Computed values

bare W(110), HfI4 adsorbed on a full inhibitor layer of (dimethylamino)trimethylsilane (bound by SiMe3(NMe2) → SiC5H14N* + ½ H2; 2.0 per nm²), less one molecule per cell,, 1.48 nm² cell / transition-state theory on rev-vdW-DF2//r²SCAN+rVV10 (remark: not checked against measurements; with estimated vibrations) / Arrhenius E$_{des}$ for intact molecular desorption at 250 °C 4.24 eV / log10 of the rate coefficient for molecular desorption in s⁻¹ at 150 °C -31.8 / log10 of the rate coefficient for molecular desorption in s⁻¹ at 250 °C -22.1 / log10 of the rate coefficient for molecular desorption in s⁻¹ at 350 °C -15.5
bare amorphous Al2O3, bis(ethylcyclopentadienyl)ruthenium adsorbed on a full inhibitor layer of (dimethylamino)trimethylsilane (bound by SiMe3(NMe2) → SiC4H12N* + CH3*; 0.9 per nm²), 1.11 nm² cell / transition-state theory on rev-vdW-DF2//r²SCAN+rVV10 (remark: not checked against measurements; one patch of a glass that a learned potential made; with estimated vibrations) / Arrhenius E$_{des}$ for intact molecular desorption at 250 °C 1.00 eV / log10 of the rate coefficient for molecular desorption in s⁻¹ at 150 °C 6.3 / log10 of the rate coefficient for molecular desorption in s⁻¹ at 250 °C 8.6 / log10 of the rate coefficient for molecular desorption in s⁻¹ at 350 °C 10.1
β-Si$_3$N$_4$(0001) surface with OH and NH densities of 6.0 and 6.0 nm⁻², respectively, tricarbonyl(1,3-cyclohexadiene)ruthenium adsorbed, cell footprint 1.50 nm² / transition-state theory on r²SCAN+rVV10 (remark: not checked against measurements; the slab has a lower form) / Arrhenius E$_{des}$ for intact molecular desorption at 250 °C 0.58 eV / log10 of the pre-exponential factor for molecular desorption in s⁻¹ at 250 °C 18.0 / log10 of the rate coefficient for molecular desorption in s⁻¹ at 150 °C 11.1 / log10 of the rate coefficient for molecular desorption in s⁻¹ at 250 °C 12.4
bare Ru(0001) surface, bis(ethylcyclopentadienyl)ruthenium adsorbed on a full inhibitor layer of bis(dimethylamino)dimethylsilane (bound by SiMe2(NMe2)2 → SiC6H17N2* + ½ H2; 1.9 per nm²), cell footprint 1.57 nm² / transition-state theory on optB88-vdW//r²SCAN+rVV10 (remark: not checked against measurements; with estimated vibrations) / Arrhenius E$_{des}$ for intact molecular desorption at 250 °C 0.79 eV / log10 of the rate coefficient for molecular desorption in s⁻¹ at 150 °C 8.8 / log10 of the rate coefficient for molecular desorption in s⁻¹ at 250 °C 10.6 / log10 of the rate coefficient for molecular desorption in s⁻¹ at 350 °C 11.8